{"compound": "CaAs2O6", "space_group": "Pnma", "system": "wavelength: 193, thickness: 2000, diameter: 80, bias: 5, gap: HSE06, bands: semilocal", "method": "AMSET (on r²SCAN's bands)", "electron mobility (μe) in the PD [cm²/Vs]": 109.6, "photodiode hole mobility μh [cm²/Vs]": 5.6}
{"compound": "SrIr2O6", "space_group": "P-31m", "system": "(0001) surface", "method": "r2SCAN", "remark": "may be polar", "γ_surf [J m⁻²]": 1.1}
{"compound": "ScMnPt2(211) slab", "space_group": "P4/mmm", "method": "r2SCAN", "γ_surf [J m⁻²]": 1.7}
{"compound": "Bi3SbS6", "space_group": "R3", "method": "r²SCAN+rVV10", "mass per unit volume [g cm⁻³]": 5.74, "decomposition energy ΔEd (compound minus competing phases) [meV per atom]": 79, "cohesive energy [eV per atom]": 3.23}